Computed values

epsilon-Cu₃Sn (Pmmn), +2.4% biaxial strain in the (001) plane by GGA-PBE → theoretical band gap Eg 0.00 eV; vs measured: unstrained Cu3Sn (phase not stated): band gap 0 eV (a metal, no gap)
TiSn₂S₄Se₂ (P3m1) by r²SCAN+D3(BJ) → volume 22.8 Å3/atom